Computed values

Task: estimate the r²SCAN result for AlTi4S8 (F-43m).
Answer: elastic constant (C11) 112 GPa, elastic constant (C12) 49.9 GPa and elastic constant (C44) 43.9 GPa